First-principles data

- amorphous In-Ga-Zn oxide (In:Ga:Zn = 2:3:1), Zn atom (bonded to 4 O at 1.93 to 2.08 Å), defect-free, quenched sample 5: HSE06 on r2SCAN geometries (remark: such values missed their lab check; a learned potential made the glass; the sign means little, as η is near 1) ⁶⁷Zn NQCC (C_Q) 17.4 MHz
- amorphous oxide of Ga and Zn in the atomic ratio 1:5, Zn atom (bonded to 4 O; 3.91 Å from the defect) (the higher in coupling of 2 such) at an O vacancy holding two H (charge +2; as one H on metal and a hydroxyl; the missing O was bonded to 4 Zn; nearest metals Zn at 1.9 Å, Zn at 2.0 Å, Zn at 2.4 Å, Zn at 2.7 Å and Zn at 3.5 Å): LAK on r2SCAN geometries (remark: such values missed their lab check; a learned potential made the glass) ⁶⁷Zn NQCC (C_Q) 33.6 MHz
- amorphous oxide of In and Zn in the atomic ratio 1:2, Zn atom (bonded to 4 O; 3.62 Å from the defect) at an O vacancy holding two H (charge +2; as one H on metal and a hydroxyl; the missing O was bonded to 1 In and 3 Zn; nearest metals Zn at 1.9 Å, Zn at 2.0 Å, In at 2.2 Å, Zn at 2.2 Å and Zn at 2.8 Å): LAK on r2SCAN geometries (remark: such values missed their lab check; a learned potential made the glass) ⁶⁷Zn NQCC (C_Q) -9.8 MHz
- amorphous In-Zn oxide (In:Zn = 1:3), Zn atom (bonded to 4 O; 3.47 Å from the defect) at an O vacancy (charge 0; the missing O was bonded to 2 In and 1 Zn; nearest metals Zn at 1.2 Å, In at 1.9 Å, In at 2.1 Å, Zn at 3.2 Å and Zn at 3.4 Å): HSE06 on r2SCAN geometries (remark: such values missed their lab check; a learned potential made the glass) ⁶⁷Zn NQCC (C_Q) 16.0 MHz
- a-In–Ga–Zn–O with cation ratio In:Ga:Zn = 2:1:3, Zn atom (bonded to 4 O; 3.43 Å from the defect) at interstitial H (charge +1; as a hydroxyl; nearest metals Ga at 2.4 Å, In at 2.5 Å, Zn at 2.6 Å, Zn at 2.7 Å and In at 3.2 Å): HSE06 on r2SCAN geometries (remark: such values missed their lab check; a learned potential made the glass; includes a lasting rearrangement of the glass) ⁶⁷Zn NQCC (C_Q) 24.9 MHz
- amorphous oxide of Ga and Zn in the atomic ratio 1:1, Zn atom (bonded to 5 O; 2.49 Å from the defect) at interstitial H (charge -1; as a hydroxyl; nearest metals Ga at 2.4 Å, Zn at 2.5 Å, Zn at 2.5 Å, Ga at 2.8 Å and Ga at 3.0 Å): HSE06 on r2SCAN geometries (remark: such values missed their lab check; a learned potential made the glass; metals trap two of the electrons; the sign means little, as η is near 1) ⁶⁷Zn NQCC (C_Q) 13.9 MHz
- a-In–Ga–Zn–O with cation ratio In:Ga:Zn = 1:1:2, Zn atom (bonded to 4 O at 1.90 to 2.03 Å) (the higher in coupling of 2 such), defect-free, quenched sample 8: r2SCAN (remark: such values missed their lab check; a learned potential made the glass) ⁶⁷Zn NQCC (C_Q) -17.5 MHz, asymmetry parameter η of the electric field gradient tensor 0.55
- a-In–Ga–Zn–O with cation ratio In:Ga:Zn = 1:3:6, Zn atom (bonded to 4 O; 3.60 Å from the defect) at an O vacancy holding two H (charge 0; as two H on metals; the missing O was bonded to 4 Zn; nearest metals Zn at 1.8 Å, Zn at 2.1 Å, Zn at 2.4 Å, Zn at 2.8 Å and Ga at 3.4 Å): LAK on r2SCAN geometries (remark: such values missed their lab check; a learned potential made the glass) ⁶⁷Zn NQCC (C_Q) 26.3 MHz